formula, symmetry, theory, result
Co2PtNiAlSi, I212121, LDA, N(E) within ~0.4 eV of E_F 0.963 states/eV per atom
orthorhombic Sc₂CuGa₃, "Pmm2, #25", AM05, N(E) within ~0.4 eV of E_F 0.541 states/eV per atom
V3Ta2NbC6, P4mm, GGA-PBEsol, N(E) within ~0.4 eV of E_F 0.474 states/eV per atom; modulus of rigidity (Hill average) 215.2 GPa; polycrystalline Young's modulus (Hill) 527.1 GPa; second-order elastic constant C11 614.6 GPa; second-order elastic constant C12 239.3 GPa; second-order elastic constant C13 131.1 GPa
orthorhombic Mg₃Hf₃NiPd₅, "Cmm2, #35", TPSS, N(E) within ~0.4 eV of E_F 0.602 states/eV per atom
ScNi4Al, Cmmm, HSE12s, N(E) within ~0.4 eV of E_F 0.383 states/eV per atom
orthorhombic Hf₂ZrPt₃Ni₃Zn₃, "Imm2, #44", r2SCAN+rVV10, N(E) within ~0.4 eV of E_F 0.575 states/eV per atom
MgTi₂O₄ spinel, "Fd3̄m, #227", LDA, N(E) within ~0.4 eV of E_F 0.582 states/eV per atom
ScNbSe4, P2/c, AM05, N(E) within ~0.4 eV of E_F 0.337 states/eV per atom